Q: What does RPBE-D3//r2SCAN+rVV10 give for Hf(NEtMe)4 adsorbed on Si(100)-(2×1), with one NH2 and one H on each dimer, and every NH2 on the same side of the row (coverage 0.42 per nm², intact) (remark: not checked against measurements)?
A: The adsorption energy, negative when adsorption is favourable is -0.84 eV.

Task: estimate the r2SCAN+rVV10 result for N₂ adsorbed on Si-CH₃-terminated a-SiO₂ (4.1 Si-CH₃ nm⁻²) (coverage 0.69 per nm², intact) (remark: not checked against measurements; one small patch, and a learned potential made the glass).
Answer: adsorption energy, negative when adsorption is favourable -0.18 eV

Q: What does r2SCAN+rVV10 give for NMe3 adsorbed on amorphous Si3N4 with 4.3 NH2 and 4.3 NH per nm² (coverage 0.86 per nm², intact) (remark: not checked against measurements; one small patch, and a learned potential made the glass; the surface is metastable, as it has a lower form)?
A: The adsorption energy, negative when adsorption is favourable is -0.56 eV.

Task: estimate the r2SCAN+rVV10 result for EtCOOH adsorbed on bare NiSi(010), in the setting Pnma, whose b is the shortest axis (coverage 0.89 per nm², intact) (remark: not checked against measurements; the thin slab distorts; the surface is metastable, as it has a lower form; at best metastable, as a reacted form is lower in r2SCAN+rVV10; a bond of the surface opens).
Answer: adsorption energy, negative when adsorption is favourable -2.00 eV

Task: estimate the RPA@PBEsol//r2SCAN+rVV10 result for Hf(NMe2)4 adsorbed on bare Ge(100), with buckled dimers (p(2×2)) (coverage 0.78 per nm², intact) (remark: not checked against measurements).
Answer: adsorption energy, negative when adsorption is favourable -2.82 eV

Task: estimate the RPBE-D3//r2SCAN+rVV10 result for the SiCl₄/anatase TiO₂(101) adsorption system with a bare substrate (coverage 0.86 per nm², intact) (remark: not checked against measurements; at best metastable, as a reacted form is lower in r2SCAN+rVV10).
Answer: adsorption energy, negative when adsorption is favourable -0.52 eV

Task: estimate the RPBE//rev-vdW-DF2 result for atomic Br adsorbed on Mo(110) precovered with 5.3 Br per nm² (1.12 nm² cell) (remark: the same calculation in rev-vdW-DF2 missed its lab check on clean surfaces; the layer rearranges into a higher form than its reference, and a lower one may exist).
Answer: surface binding energy of the adsorbate, Eb (negative if bound) -2.69 eV and shift in adsorption energy vs. the clean surface (positive if weaker) 0.76 eV

Task: estimate the r2SCAN+rVV10//rev-vdW-DF2 result for Ru(acac)3 adsorbed on Al-terminated RuAl(100) (acac: acetylacetonate) (remark: the same calculation in rev-vdW-DF2 missed its lab check).
Answer: surface binding energy of the adsorbate, Eb (negative if bound) -3.42 eV and energy of formation from Ru(s), CH₄(g), H₂O(g) and H₂(g) 15.49 eV

Q: What does r2SCAN+rVV10 give for Si₂H₆(ads) on TiN(111) with NH termination, one NH on every next nitrogen lattice site (coverage 1.08 per nm², intact) (remark: not checked against measurements; an idealized termination)?
A: The adsorption energy, negative when adsorption is favourable is -0.31 eV.

Q: What does RPBE//rev-vdW-DF2 give for SiH(CH₃)₃ on Co(0001) (remark: the same calculation in rev-vdW-DF2 missed its lab check; some starts fell apart, so it may be short-lived)?
A: The surface binding energy of the adsorbate, Eb (negative if bound) is 0.25 eV and the ΔE_form with CH₄, SiH₄ and H₂ gases as the energy reference is 1.23 eV.

Q: What does rev-vdW-DF2 give for RhI₃ on Rh(111) (remark: this method missed its lab check)?
A: The surface binding energy of the adsorbate, Eb (negative if bound) is -6.63 eV and the formation energy referenced to solid Rh and gas-phase HI and H₂ is -5.54 eV.

Task: estimate the ωB97M-V//r2SCAN+rVV10 result for Ta(NMe2)5 adsorbed on bare MgO(100) (coverage 0.71 per nm², intact) (remark: not checked against measurements).
Answer: adsorption energy, negative when adsorption is favourable -1.01 eV

Task: estimate the r2SCAN+rVV10 result for hexafluoroacetylacetone (enol) adsorbed on chlorinated monoclinic HfO2(-111), with 2.3 terminal Cl and 6.9 bridging Cl per nm² (coverage 0.76 per nm², intact) (remark: not checked against measurements).
Answer: adsorption energy, negative when adsorption is favourable -0.58 eV

Q: What does rev-vdW-DF2 give for SiF₃N(CH₃)₂ adsorbate on the silicon-terminated (111) face of TiSi₂ in the C54 structure (remark: this method missed its lab check)?
A: The surface binding energy of the adsorbate, Eb (negative if bound) is -0.51 eV and the formation energy referenced to gas-phase CH₄, NH₃, SiH₄, HF and H₂ is -3.09 eV.

Task: estimate the rev-vdW-DF2 result for CH₂CHCHCH₂ on Ru(101̄5) (remark: this method missed its lab check).
Answer: surface binding energy of the adsorbate, Eb (negative if bound) -3.16 eV and E_f (vs. CH₄(g), H₂(g)) 1.61 eV

Task: estimate the optB88-vdW//rev-vdW-DF2 result for Si-terminated tetragonal WSi₂(112) with adsorbed cyclo[CH₂CH₂CH₂CH₂CHCH] (remark: the same calculation in rev-vdW-DF2 missed its lab check).
Answer: surface binding energy of the adsorbate, Eb (negative if bound) -1.37 eV and E_f (vs. CH₄(g), H₂(g)) 3.84 eV

Task: estimate the rev-vdW-DF2//r2SCAN+rVV10 result for PH3 adsorbed on hydroxylated wurtzite ZnO(0001), with 5.6 bridging OH per nm² (coverage 0.92 per nm², intact) (remark: not checked against measurements; the slab has an unscreened polarization field; a bond of the surface opens).
Answer: adsorption energy, negative when adsorption is favourable -0.42 eV

Task: estimate the rev-vdW-DF2 result for SiH₃(NiPr₂) on p(2×2)-O/Ir(111), 0.25 ML O in fcc hollows (coverage 0.98 per nm², intact) (remark: not checked against measurements; at best metastable, as a reacted form is lower in r2SCAN+rVV10).
Answer: adsorption energy, negative when adsorption is favourable -0.76 eV

Q: What does HSE06-D3//r2SCAN+rVV10 give for adsorbed ZrF₄ on hydroxylated alpha-Al₂O₃(0001), 15.3 bridging OH/nm² (coverage 0.73 per nm², intact) (remark: not checked against measurements)?
A: The adsorption energy, negative when adsorption is favourable is -2.39 eV.

Q: What does rev-vdW-DF2 give for NHNH on W(110) (remark: this method missed its lab check)?
A: The surface binding energy of the adsorbate, Eb (negative if bound) is -3.88 eV and the E_f (vs. NH₃(g), H₂(g)) is -0.63 eV.

Q: What does vdW-DF2 give for SiH₃(OH) on clean Cu(111) (coverage 1.14 per nm², intact) (remark: the same calculation in r2SCAN+rVV10 missed its lab check; at best metastable, as a reacted form is lower in r2SCAN+rVV10)?
A: The adsorption energy, negative when adsorption is favourable is -0.26 eV.

Task: estimate the RPBE//rev-vdW-DF2 result for the Al(CH₃CH(CH₃)O)(C₂H₅)₂ adspecies on (110)-oriented, aluminum-terminated gamma TiAl (remark: the same calculation in rev-vdW-DF2 missed its lab check; some starts fell apart, so it may be short-lived).
Answer: surface binding energy of the adsorbate, Eb (negative if bound) -0.61 eV and energy of formation from Al(s), CH₄(g), H₂O(g) and H₂(g) 4.59 eV

Q: What does ωB97M-V//r2SCAN+rVV10 give for XeF₂/Si₀.₅Ge₀.₅(100) with OH bonded to the dimer Si and H bonded to the dimer Ge, alternating from side to side along the row (coverage 0.82 per nm², intact) (remark: not checked against measurements; one random arrangement of the alloy; at best metastable, as a reacted form is lower in r2SCAN+rVV10)?
A: The adsorption energy, negative when adsorption is favourable is -0.45 eV.

Q: What does optB88-vdW//rev-vdW-DF2 give for CH₃CH(CH₃)NC(CH₃)NC(CH₃)CH₃ on Ni-terminated delta-Ni₂Si(100) (axes b < a < c) (remark: the same calculation in rev-vdW-DF2 missed its lab check)?
A: The surface binding energy of the adsorbate, Eb (negative if bound) is -2.47 eV and the ΔE_form with CH₄, NH₃ and H₂ gases as the energy reference is 5.30 eV.